Computed values

According to DFT (r2SCAN), an O atom (bonded to 2 In and 2 Zn; 2.56 Å from the defect) at an O vacancy holding two H (charge 0; as two H on metals; the missing O was bonded to 2 In and 1 Ga; nearest metals Ga at 1.7 Å, In at 2.0 Å, In at 2.4 Å, Ga at 3.3 Å and Zn at 3.8 Å) in low-density amorphous structure of InGaZnO4 at 4.75 grams per cubic centimetre (remark: such values missed their lab check; a learned potential made the glass) has a ¹⁷O quadrupole coupling C_Q (eQV_zz/h) of 3.79 MHz and a quadrupolar asymmetry parameter η_Q of 0.46.